Computed values

Crystal; Symmetry; Functional; Energy of formation [eV/atom]
Rb3Na3As2; R-3m; r²SCAN; -0.43